Computed values

## 4H-silicon carbide (P63mc), Cl incorporated on the C sublattice (Cl_C), 4H polytype, charge -1, on the C site with 4 Si at 1.88 to 1.90 Å, atom: C with 4 Si at 1.86 to 1.89 Å, 5.4 Å from the defect
r²SCAN results
ground-state q_Bader(C): -2.75 e
Δq_Bader(C) relative to the pristine bulk: -0.02 e

## amorphous SiO2 with 4.1 Si-CH3 groups/nm², C atom (in a molecule with no bond to the surface; bonded to 3 C) of intact adsorbed benzaldehyde, surface concentration Γ = 0.69 nm⁻²
r²SCAN on r²SCAN+rVV10 geometries results
remark: one small patch, and a learned potential made the glass; at best metastable, as a reacted form is lower
Bader atomic charge q(C) in the electronic ground state: -0.15 e
q_Bader(C) with the core hole (hole charge included): -1.24 e
increase in the adsorbate's Bader electron population with the core hole (an overestimate of the charge transfer): 0.08

## clean Mo(110), C atom (bonded to 2 H, O and C) of intact adsorbed BuOH, surface concentration Γ = 0.89 nm⁻²
r²SCAN on r²SCAN+rVV10 geometries results
Bader atomic charge q(C) in the electronic ground state: 0.44 e
q_Bader(C) with the core hole (hole charge included): -0.65 e
increase in the adsorbate's Bader electron population with the core hole (an overestimate of the charge transfer): 0.46

## Ru(0001) fully covered with fcc-site H, C atom (in C6H16N, which has no bond to the surface; bonded to 3 H and C; one of 3 alike) of reacted NEt3 (turned into C6H16N (with H from the slab, with no bond to the surface)), surface concentration Γ = 0.99 nm⁻²
r²SCAN on r²SCAN+rVV10 geometries results
remark: other products may be lower
Bader atomic charge q(C) in the electronic ground state: -0.01 e
spread of the C 1s initial-state shifts across like atoms (highest minus lowest): 0.08 eV